Computed values

| crystal | symmetry | system | theory | result |
|---|---|---|---|---|
| TaIrCo2 | P4/mmm | neutral Ta vacancy, 32-atom cell | DFT-PBEsol | average nearest-neighbor outward relaxation at the defect site -0.055 Å; maximum displacement of a host atom from its unrelaxed position 0.110 Å |
| Al3GaAs4 | P-3m1, No. 164 | - | DFT-PBEsol | lattice parameter a 3.733 Å; unit cell dimension c 12.11 Å |